Calculated properties

## Ga2SeS (space group P-6m2), -0.5% biaxial strain in the (0001) plane
PET-OMat-S+D3(BJ) (machine-learned potential) results
strain energy: 0.481 meV atom⁻¹
average in-plane stress (σxx + σyy)/2 (tensile > 0): -0.665 GPa

## rock-salt LuS (space group Fm-3m)
PBE+D3 results
N(E) within ~0.2 eV of EF: 0.408 states/eV per atom
average vF: 9.570 10⁵ m/s

## rhombohedral GaIn2N5Sc2 (space group No. 160)
r2SCAN meta-GGA results
electron band mass: 0.41 m₀

## orthorhombic ordered PbGe0.5Si2.5 (space group No. 35)
WC results
theoretical energy band gap: 0.00 eV